First-principles data

titanium(III) nitride in #225, vanadium-for-Ti substitution
functional: RPBE on r²SCAN geometries
V magnetic moment: 0.91 μ_B